Simulation summary

KCu2NbS4 (Ama2)
functional: r2SCAN + SOC
intrinsic carrier concentration ni at T = 900 K: 4.5e+15 cm^-3